Simulation summary

orthorhombic ordered MgSe₀.₂₅Te₀.₇₅ (space group Pmm2) was studied in r²SCAN+D3(BJ), where its polycrystalline shear modulus in the Voigt-Reuss-Hill approximation equals 14.52 GPa, its E_VRH equals 39.06 GPa, its Voigt-Reuss-Hill Poisson ratio ν_VRH equals 0.345, its polycrystalline longitudinal elastic wave velocity v_l equals 4.053 km s⁻¹ and its polycrystalline shear wave velocity equals 1.973 km s⁻¹.
L10 PtZn was studied in PET-OMat-S (machine-learned potential), where its polycrystalline shear modulus in the Voigt-Reuss-Hill approximation equals 63.39 GPa, its E_VRH equals 169.3 GPa, its elastic stiffness c11 equals 279.4 GPa, its elastic stiffness c12 equals 100.4 GPa, its elastic stiffness c13 equals 145.2 GPa and its elastic stiffness c33 equals 205.7 GPa.
Within revTPSS, cubic ordered LuSb₀.₇₅P₀.₂₅ (space group Pm3̄m) (remark: doubtful) is found to have a polycrystalline shear modulus in the Voigt-Reuss-Hill approximation of 48.13 GPa, an E_VRH of 118.2 GPa, an elastic stiffness c11 of 185.8 GPa, an elastic stiffness c12 of 15.87 GPa, an elastic stiffness c44 of 32.27 GPa and a Voigt-Reuss-Hill Poisson ratio ν_VRH of 0.228.
orthorhombic VTiSi₂ (space group Pmmm) was studied in PET-OMat-S (machine-learned potential), where its polycrystalline shear modulus in the Voigt-Reuss-Hill approximation equals 61.14 GPa, its E_VRH equals 161.0 GPa, its Voigt-Reuss-Hill Poisson ratio ν_VRH equals 0.317, its polycrystalline longitudinal elastic wave velocity v_l equals 6.997 km s⁻¹, its polycrystalline shear wave velocity equals 3.622 km s⁻¹ and its elastic Debye temperature θ_D equals 503.2 K.
Within SevenNet-l3i5 (machine-learned potential), tetragonal VCoNiSi₆ (space group I4mm) is found to have a polycrystalline shear modulus in the Voigt-Reuss-Hill approximation of 36.97 GPa, an E_VRH of 103.3 GPa, an elastic stiffness c11 of 188.7 GPa, an elastic stiffness c12 of 160.4 GPa, an elastic stiffness c13 of 154.6 GPa and an elastic stiffness c33 of 189.1 GPa.
Within DFT-LDA, rock-salt germanium monoselenide is found to have a polycrystalline shear modulus in the Voigt-Reuss-Hill approximation of 53.78 GPa, an E_VRH of 128.5 GPa, an elastic stiffness c11 of 196.0 GPa, an elastic stiffness c12 of 7.22 GPa and an elastic stiffness c44 of 36.22 GPa.
Within SevenNet-0 (machine-learned potential), trigonal CuZnO₂ (space group P3m1) is found to have a polycrystalline shear modulus in the Voigt-Reuss-Hill approximation of 22.69 GPa, an E_VRH of 64.12 GPa, an elastic stiffness c11 of 160.7 GPa, an elastic stiffness c12 of 123.3 GPa, an elastic stiffness c13 of 96.67 GPa and an elastic stiffness c33 of 157.9 GPa.
trigonal TiCuAl (space group P3m1) was studied in GGA-PBE (remark: doubtful), where its polycrystalline shear modulus in the Voigt-Reuss-Hill approximation equals 40.59 GPa, its E_VRH equals 107.9 GPa, its elastic stiffness c11 equals 156.4 GPa, its elastic stiffness c12 equals 73.94 GPa, its Voigt-Reuss-Hill Poisson ratio ν_VRH equals 0.330 and its polycrystalline longitudinal elastic wave velocity v_l equals 5.594 km s⁻¹.